First-principles data

| formula | symmetry | case | method | remark | result |
|---|---|---|---|---|---|
| hydroxylated (-111) surface of monoclinic ZrO$_{2}$, with 4.5 bridging OH groups per nm² | - | reaction O-H* + MoCl5 → O-MoCl4* + HCl at a full inhibitor layer of bis(dimethylamino)dimethylsilane (bound by SiMe2(NMe2)2 + H* → SiC4H12N* + C2H7N; 2.3 per nm²), less one molecule per cell,, supercell area 1.33 nm², p$_{gas}$ = 10 Pa | transition-state theory on optB88-vdW//r2SCAN+rVV10 | not checked against measurements; with estimated vibrations | k$_{B}$ T² d ln k/dT for the reaction from the adsorbed state at 400 °C 1.57 eV; base-10 logarithm of the unimolecular rate constant from the adsorbed state in s⁻¹ at 400 °C 1.9; log10 of the rate constant of the reverse reaction in s⁻¹ at 400 °C 4.2; log10 of the reactive sticking coefficient at 400 °C 0.0 |
| monoclinic hafnium(IV) oxide | - | Cu$_\text{Hf}$ defect, charge +1, spin 1, about C1 symmetry, nucleus: O with 1 Cu at 1.84 Å and 2 Hf at 2.32 to 2.41 Å, with the most spin | HSE06 | a lower, rearranged state exists; the ground state is unsure | smallest-magnitude principal value of the ¹⁷O hyperfine tensor 30.5 MHz; principal component of A(¹⁷O) with the second-largest magnitude 32.5 MHz; ¹⁷O HFC principal value A$_{ii}$ (greatest in magnitude) -159 MHz; core correction A$_{1c}$ to the ¹⁷O Fermi-contact hyperfine coupling 58.6 MHz |
| Co(iPr-amd) adsorbed on Si-terminated CoSi2(111) | - | iPr-amd: N,N'-diisopropylacetamidinate | r2SCAN+rVV10//rev-vdW-DF2 | the same calculation in rev-vdW-DF2 missed its lab check | formation energy (reference phases: Co(s), CH$_{4}$(g), NH$_{3}$(g), H$_{2}$(g)) 5.67 eV |
| trigonal Al3 Ni2 | P-3m1 | complex of one Al atom on an Ni site and one Ni vacancy | r²SCAN | this method missed its lab check on diffusion in compounds; a lower path may exist | migration barrier in the basal plane 2.37 eV; sum of defect formation energy and basal-plane migration barrier, stoichiometric crystal at 300 °C 3.58 eV; in-plane (basal) migration barrier E$_{m}$ (reference: lowest metastable intermediate on the path) 2.20 eV; E$_{m}$ along c 2.70 eV; defect formation energy plus migration barrier along the c axis, stoichiometric crystal at 300 °C 3.92 eV |
| electron-attachment-induced cleavage of vapor-phase C$_{3}$F$_{6}$ into neutral CF$_{3}$CCF$_{2}$ and the atomic fluorine anion | - | parent molecule: hexafluoropropene | PBE0-D3(BJ)//ωB97X-D3(BJ) | not checked against measurements | E$_{th}$ (thermochemical, 0 K) 1.79 eV |
| diamond cubic elemental silicon | Fd-3m | Se$_\text{Si}$ defect, q = +1, spin S = 1/2 | r²SCAN | - | Se displacement from the ideal lattice site 0.00 Å |
| the reaction cyclo[CH2CH2CH2CH2CH2CH2CHCH]* → cyclo[CH2CH2CH2CHCH2CH2CHCH]* + H* on Al/Ir-terminated IrAl(110) | - | - | RPBE//rev-vdW-DF2 | not checked against measurements | Δ$_{r}$E for separately adsorbed species 0.93 eV |
| polar o-HfO$_{2}$ co-doped on the cation sublattice with Sc (6.25%) and Ta (6.25%) | - | zero stress, one Hf$_{28}$Sc$_{2}$Ta$_{2}$O$_{64}$ special quasirandom structure (SQS) | r2SCAN+rVV10 | - | mean static k value at fixed strain 21.5; static k value along the long a-axis at fixed strain 19.2; ε$_{b}$ at fixed strain (static) 23.4; static relative permittivity ε$_{r}$ along the polar c-axis at constant strain 21.9 |
| the gas-phase ion-pair formation e⁻ + AlH2(iPr) → AlH2⁻ + iPr⁺ + e⁻ | - | - | B2GP-PLYP-D3(BJ)//ωB97X-D3(BJ) | not checked against measurements | E$_{th}$ (thermochemical, 0 K) 9.37 eV |
| 4H-carborundum | - | Ni$_\text{Si}$ defect, lattice site of multiplicity 2 and Wyckoff letter b, bonded to 4 C, bond lengths averaging 1.89 Å | HSE06 | - | minimum Ni–C interatomic distance in charge state +1 1.91 Å; displacement of Ni from the lattice site in charge state +1 0.04 Å; minimum Ni–C interatomic distance in charge state -2 2.01 Å; displacement of Ni from the lattice site in charge state -2 0.04 Å |
| pristine rhodium (111) substrate | - | O atom (bonded to H and C) of intact adsorbed HCOOH, surface coverage 1.01 nm⁻² | r2SCAN on r2SCAN+rVV10 geometries | at best metastable, as a reacted form is lower | ground-state q$_{Bader}$(O) -1.21 e; QTAIM charge of O in the presence of the core hole, including the hole's charge -0.79 e; Bader electrons gained by the adsorbate upon core-hole creation (overestimates the charge transfer) 0.63 |
| V_Cu at the fcc Cu(110) surface | - | bulk-truncated surface | PBEsol | not checked against measurements | energy of formation, E$_{f}$, measured from the bulk 0.35 eV |
| aqueous [TiF5(H2O)]²⁻ | - | octahedral, doublet | ωB97M-V/SMD//B3LYP-D4 with no outer waters | - | q$_{IAO}$(Ti) 1.44 e; average intrinsic atomic orbital (IAO) charge per F ligand -0.71 e; net charge of the inner-sphere water molecule in the intrinsic atomic orbital basis 0.11 e; highest IAO charge on any H atom 0.424 e; Ti spin population 0.94 |
| SrBi3 | Pm-3m | r2SCAN structure | HSE06 | without dispersion, so weakly bound layers or chains may lie too far apart | ρ₀λ product (constant mean free path approximation) 13.1 ×10⁻¹⁶ Ω m² |
| low-density amorphous structure of InGaZnO$_{4}$ at 5.24 grams per cubic centimetre | - | Ga atom (neighbours O at 1.82, 1.88 and 1.89 Å; H at 1.63 Å; nearest metal Zn at 3.16 Å; 1.63 Å from the defect) at an O vacancy holding one H (charge +1; as H on metal; the missing O was bonded to 2 Ga and 1 Zn; nearest metals Ga at 1.7 Å, Zn at 1.8 Å, Ga at 2.8 Å, Zn at 3.4 Å and Ga at 3.7 Å) | r2SCAN ΔSCF | not checked against measurements; a learned potential made the glass; the structure isn't a minimum in HSE06; includes a lasting rearrangement of the glass; without the cell's charged background, about 0.2 eV higher per unit of positive charge | Ga 2p chemical shift in binding energy, referenced to the average of all Ga sites in the defect-free film 0.19 eV |
| reaction Ru(cymene)(chd)* → Ru(cyclo[C(CH(CH2)(CH3))CHCHC(CH3)CHCH])(chd)* + H* on Ru(10-15) | - | chd: 1,3-cyclohexadiene, cymene: p-cymene | harmonic transition-state theory on RPBE//rev-vdW-DF2 | - | log10 of the forward rate constant in s⁻¹ at 200 °C 3.0; log10 of the forward rate constant in s⁻¹ at 300 °C 4.6; log10 of the forward rate constant in s⁻¹ at 400 °C 5.8; log10 k$_{b}$ (s⁻¹ per site, unit coverages) at 300 °C 6.6; log10 of the reactive sticking probability at 300 °C 0.0 |